First-principles data

With HSE06 hybrid DFT, we obtain for Cd₃STe₂ (#156) a cell volume per atom of 32 Å^3/atom.
Calculations on MoLi₂F₆ (#149) (-1.5% isotropic strain within the (0001) plane) with rSCAN yield a largest local spin magnetic moment μ_spin of 1.698 μ_B.
With DFT (PBEsol), we obtain for Zn₃MgS₄ (#160) a hole effective mass mh* harmonically averaged over directions of 0.438 mₑ.
With HSE06 hybrid DFT, we obtain for C₁₄H₁₂CoN₂O₁₀ (#2) a magnetic moment per atom of 0.1 μB per atom.
With ωB97X, we obtain for RbCrF3 (C2/m) a largest local spin magnetic moment μ_spin of 3.684 μ_B.
With r2SCAN meta-GGA, we obtain for AgRb₃H₄ (#44) an average electron effective mass of 0.81 mₑ.
With r2SCAN meta-GGA, we obtain for Mg2Cr2O7 (C2/m) (spins up-up-down) a largest local spin magnetic moment μ_spin of 1.101 μ_B and a ΔE relative to the FM-initialised state of 0.509 meV per Cr atom.
With optB88-vdW, we obtain for KCsSe (#129) (lattice parameters set to CsTlSe values) a hole effective mass mh* harmonically averaged over directions of 1.482 mₑ.
With SevenNet-l3i5 (machine-learned potential), we obtain for MnNaRbF₅ (#47) a minimum optical phonon frequency ω_min at the Γ point (imaginary modes negative) of -99.87 cm^-1.
Calculations on V₂BiGaO₈ (#2) (lattice parameters set to InGaV₂O₈ values) with HSE06 hybrid DFT yield a theoretical lowest direct band-gap energy E_dir of 2.306 eV.
Calculations on MgC2 (P42/mnm) (+0.8% biaxial strain in the (001) plane) with MS2 yield a cell volume per atom of 13 Å^3/atom.
With r2SCAN meta-GGA, we obtain for KAsHf2O6 (Amm2) (at 6 GPa) an average electron effective mass of 1.20 mₑ.